First-principles data

We ran r²SCAN on the Ru_Al substitutional defect at the coincidence interface between NiAl(110) and O-terminated SiO$_{2}$(0001) (α-quartz) (1 solute per 1.74 nm², 15:8 surface unit cell match, twist angle 30°, SiO$_{2}$ strain 2.9% and 0.8%) (remark: not checked against measurements; an idealized interface, with no sites tried inside the SiO2; the partner has distorted) and found that its energy of the solute at its most stable segregation site minus that on a substitutional site in bulk NiAl is -0.28 eV.